When the band of the Si-Si stretch of SiH2 bonded to Si (one mode per cell) at the reacting site after the step Si2H6(g) → Si2H5* + H* (at the two atoms of one dimer (bare Si and bare Ge)) on clean Si(001)-(2×1) surface (lateral cell size 2.4 nm²) is calculated with rev-vdW-DF2 (remark: the product may have lower forms), the harmonic wavenumber is 410 cm-1.

When a Ba atom occupying a Hf lattice site paired with interstitial H in monoclinic hafnium oxide (space group P2₁/c, No. 14) (charge -1, C1 symmetry, local vibrational mode: the highest of 2, mainly a stretch of O-H) is calculated with HSE06 at r2SCAN's lattice, the harmonic wavenumber is 3577 cm-1.

We ran r2SCAN on interstitial C paired with interstitial C in 4H-silicon carbide (4H polytype, charge +2, Cs symmetry, local vibrational mode: the highest of 4, shared by the defect's C and C) and found that its harmonic wavenumber is 1834 cm-1, its harmonic wavenumber (¹³C in place of ¹²C at both of the defect's C) is 1770 cm-1 and its harmonic wavenumber (¹³C in place of ¹²C at a C 1.36 Å from the defect's C) is 1828 cm-1.

We ran r2SCAN on a C atom occupying a Si lattice site paired with a Zr atom occupying a Si lattice site in quartz (silica) (space group P3₂21, No. 154) (charge 0, C1 symmetry, local vibrational mode: the 3rd highest of 5, in a phonon gap) (remark: its lab check passed, but had no case like this; the structure may be metastable in r2SCAN) and found that its harmonic wavenumber is 981 cm-1.

We ran r2SCAN+rVV10 on the band of the rock of NH2 bonded to Si (the higher in wavenumber of 2 such; 5 modes per cell) at the reacting site after the step N-MoF5* + N2H4 → N-MoF4(NHNH2)* + HF (earlier: MoF6 binds at N-H and loses F as HF; one surface proton had also moved) on β-Si₃N₄(0001) functionalized with NH₂ at 6.0/nm² and NH at 6.0/nm² (lateral cell size 1.5 nm²) (remark: such values missed their lab check in r2SCAN+rVV10; the product may have lower forms; less sure, as it couples to atoms that were held) and found that its harmonic wavenumber (intensity-weighted mean) is 866 cm-1 and its harmonic wavenumber with D in place of H is 667 cm-1.

We ran PBEsol on an O atom occupying a S lattice site paired with a Ta atom occupying a Mo lattice site in 2H-molybdenum disulfide (2H polytype, at the measured lattice, charge -1, Cs symmetry, local vibrational mode: the 2nd highest of 3) (remark: may lie within the host's longitudinal optical band) and found that its harmonic wavenumber is 487 cm-1.

When the band of the rock of CH3 bonded to N (mixed with the rock of CH3 bonded to C; skeletal bend at N bonded to two C and Hf; the 3rd highest in wavenumber of 3 such; one mode per cell) at the reacting site after the step N-H* + Hf(NEtMe)4 → N-Hf(NEtMe)3* + HNEtMe on AlN(10-10), with one NH2 on each top Al and one H on each top N (0.9 nm² cell) is calculated with r2SCAN+rVV10 (remark: noisy force constants; the product may have lower forms), the harmonic wavenumber is 558 cm-1 and the harmonic wavenumber with D in place of H is 482 cm-1.

When a Cu atom occupying a Zn lattice site paired with interstitial H in wurtzite zinc oxide (space group P6₃mc, No. 186) (charge +1, Cs symmetry, local vibrational mode: the 2nd highest of 4, a bend or wag of H across its bond to O) is calculated with PBEsol at r2SCAN's lattice, the harmonic wavenumber is 701 cm-1.

When the band of the Ge-O stretch of O bonded to Ge and Si (mixed with the Si-O stretch of O bonded to Ge and Si; one mode per cell) at the reacting site after the step O-H* + SiMe3(NMe2) → O-SiMe3* + HNMe2 on Ge(100)-(2×1) with 0.5 ML OH and 0.5 ML H (one of each on every dimer, OH all on one side of the row) (lateral cell size 1.3 nm²) is calculated with r2SCAN+rVV10 (remark: the product may have lower forms), the harmonic wavenumber is 504 cm-1 and the harmonic wavenumber with D in place of H is 475 cm-1.

We ran ωB97X-D3(BJ) on gaseous SnClI2⁻ (singlet, anion of: chlorodiiodotin) and found that its harmonic wavenumber (mode 1 of 6 in ascending order) is 51 cm-1, its harmonic wavenumber (mode 2 of 6 in ascending order) is 76 cm-1, its harmonic wavenumber (mode 3 of 6 in ascending order) is 89 cm-1, its harmonic wavenumber (mode 4 of 6 in ascending order) is 174 cm-1, its harmonic wavenumber (mode 5 of 6 in ascending order) is 181 cm-1 and its harmonic wavenumber (mode 6 of 6 in ascending order) is 298 cm-1.

We ran ωB97X-D3(BJ) on gaseous NO2 (name: nitrogen dioxide) and found that its harmonic wavenumber (mode 1 of 3 in ascending order) is 778 cm-1, its harmonic wavenumber (mode 2 of 3 in ascending order) is 1448 cm-1 and its harmonic wavenumber (mode 3 of 3 in ascending order) is 1763 cm-1.

We ran ωB97X-D3(BJ) on gaseous CrI3⁻ (quintet, anion of: chromium triiodide) and found that its harmonic wavenumber (mode 1 of 6 in ascending order) is 30 cm-1, its harmonic wavenumber (mode 2 of 6 in ascending order) is 42 cm-1, its harmonic wavenumber (mode 3 of 6 in ascending order) is 80 cm-1, its harmonic wavenumber (mode 4 of 6 in ascending order) is 134 cm-1, its harmonic wavenumber (mode 5 of 6 in ascending order) is 266 cm-1 and its harmonic wavenumber (mode 6 of 6 in ascending order) is 289 cm-1.

When interstitial F in wurtzite gallium nitride (space group P6₃mc, No. 186) (charge -1, C3v symmetry, local vibrational mode: the 2nd highest of 4 found about its light atoms, mostly of atoms other than the defect's F, 2-fold degenerate) is calculated with RPBE at r2SCAN's lattice (remark: further local modes may be missing), the harmonic wavenumber is 788 cm-1.

We ran r2SCAN+rVV10 on a loss peak (mostly the O-H stretch of hydrogen-bonded OH bonded to two Al; the lower in wavenumber of 2 such) in the infrared difference spectrum (after less before, reacting groups only, field normal to the surface, 20 cm-1 line width) of the step O-H* + O-MoF5* → (O)2MoF4* + HF (earlier: MoF6 binds at O-H and loses F as HF) on hydroxylated α-Al2O3(0001), with 15.3 bridging OH per nm² (1.4 nm² cell) (remark: such values missed their lab check in r2SCAN+rVV10; the product may have lower forms) and found that its harmonic wavenumber is 3772 cm-1.

We ran PBEsol on the band of the bend of OH bonded to three In (the lower in wavenumber of 2 such; one mode per cell) at the reacting site before the step O-H* + MoO2Cl2 → O-MoO2Cl* + HCl on hydroxylated (111) facet of bixbyite-structured In₂O₃ with 3.4 bridged OH groups/nm² (lateral cell size 1.8 nm²) (remark: such values missed their lab check in r2SCAN+rVV10) and found that its harmonic wavenumber is 572 cm-1.

When a P atom occupying a Si lattice site paired with interstitial H in zinc-blende GeSi (an ordered alloy, charge 0, C3v symmetry, local vibrational mode: the highest of 2, mainly a stretch of P-H) is calculated with RPBE at r2SCAN's lattice (remark: may depend on the cell's size and k-points; rough, as the stretch pulls hard on its neighbours), the harmonic wavenumber is 1643 cm-1.

When the band of the scissor of CH2 bonded to C and S (one mode per cell) at the reacting site after the step EtSH → SEt* + H* (EtSH dissociates at a bond to H) on clean Cu(111) surface (lateral cell size 0.9 nm²) is calculated with rev-vdW-DF2 (remark: such values missed their lab check in r2SCAN+rVV10; the product may have lower forms), the harmonic wavenumber is 1398 cm-1.

We ran ωB97X-D3(BJ) on gaseous CoOBr⁺ (quartet, rearranged, cation of: bromooxocobalt) and found that its harmonic wavenumber (mode 1 of 3 in ascending order) is 174 cm-1, its harmonic wavenumber (mode 2 of 3 in ascending order) is 604 cm-1 and its harmonic wavenumber (mode 3 of 3 in ascending order) is 681 cm-1.

We ran ωB97X-D3(BJ) on gaseous WOCl2⁻ (doublet, anion of: dichlorooxotungsten) and found that its harmonic wavenumber (mode 1 of 6 in ascending order) is 88 cm-1, its harmonic wavenumber (mode 2 of 6 in ascending order) is 134 cm-1, its harmonic wavenumber (mode 3 of 6 in ascending order) is 186 cm-1, its harmonic wavenumber (mode 4 of 6 in ascending order) is 345 cm-1, its harmonic wavenumber (mode 5 of 6 in ascending order) is 359 cm-1 and its harmonic wavenumber (mode 6 of 6 in ascending order) is 1041 cm-1.

We ran ωB97X-D3(BJ) on gaseous RuHF⁻ (quartet, anion of: fluorohydridoruthenium) and found that its harmonic wavenumber (mode 1 of 4 in ascending order) is 278 cm-1, its harmonic wavenumber (mode 2 of 4 in ascending order) is 280 cm-1, its harmonic wavenumber (mode 3 of 4 in ascending order) is 470 cm-1 and its harmonic wavenumber (mode 4 of 4 in ascending order) is 1682 cm-1.

When gaseous V(NH2)⁺ (quartet, cation of: amidovanadium) is calculated with ωB97X-D3(BJ), the harmonic wavenumber (mode 1 of 6 in ascending order) is 565 cm-1, the harmonic wavenumber (mode 2 of 6 in ascending order) is 658 cm-1, the harmonic wavenumber (mode 3 of 6 in ascending order) is 749 cm-1, the harmonic wavenumber (mode 4 of 6 in ascending order) is 1582 cm-1, the harmonic wavenumber (mode 5 of 6 in ascending order) is 3514 cm-1 and the harmonic wavenumber (mode 6 of 6 in ascending order) is 3598 cm-1.

When the band of the O-H stretch of OH bonded to Zr (3 modes per cell) on hydroxylated monoclinic ZrO2(-111), with 2.3 terminal OH, 2.3 bridging OH and 2.3 H2O per nm² (1.3 nm² cell) is calculated with rev-vdW-DF2 (remark: such values missed their lab check in r2SCAN+rVV10), the harmonic wavenumber (intensity-weighted mean) is 3666 cm-1.